| formula | case | functional | remark | spin-up minus spin-down s-electron count in the atomic PAW sphere [electrons] | p spin population ρ_p inside the atom's PAW sphere [electrons] |
|---|---|---|---|---|---|
| amorphous InGaZnO4 (cooled at 3 K/ps) | O atom (neighbours Ga at 1.83 Å (which has 3 O), Zn at 1.92 Å (4 O), In at 2.08 Å (5 O); 2.78 Å from the defect) at an O vacancy (charge +1; the missing O was bonded to 2 Ga and 1 Zn; nearest metals Ga at 1.6 Å, Zn at 1.7 Å, Ga at 2.1 Å, Zn at 3.6 Å and Zn at 3.6 Å) | LAK on r²SCAN geometries | a learned potential made the glass; this form is never the stable one in HSE06 | 0.004 | 0.049 |